Cu in Fm-3m, W-W pair (W on Cu's site), 108-site supercell by DFT-r2SCAN (remark: this method missed its lab check on indium's pairs in Cu and Ag; the interaction reaches far, so further shells and periodic images may matter) -> E_b of the most stable configuration found (E_b > 0 for attraction) 1.054 eV
nickel monosilicide in Pnma, O_Ni–O_Ni pair (both O atoms off-center), MnP type structure, 96-site supercell, 4.72 Å apart, on lattice sites 2.69 Å apart, sharing no host neighbours, each O beside 3 Si by PBEsol on rescaled r²SCAN geometries (remark: not checked against measurements; may include binding to the vacancy beside O) -> E_b (positive if bound) -0.075 eV
single O atom on free-standing 1H-MoS2 (monolayer), two S vacancies, one per face, at the shortest possible distance by RPBE-D3(0) on r²SCAN+rVV10 geometries (remark: barely checked against measurements) -> atomic binding energy at the strongest binding site (free-atom reference, exothermic positive) 6.71 eV, energy relative to ½ O2, at its deepest site -3.83 eV, energy relative to an adatom on the pristine sheet, at its deepest site -3.30 eV
molybdenum in Im-3m, interstitial-interstitial H–O complex, 108-site supercell, 3.17 Å apart, sharing 1 host neighbour, H beside 4 Mo, O beside 5 Mo by PBEsol on rescaled r²SCAN geometries (remark: not checked against measurements) -> E_b (positive if bound) 0.089 eV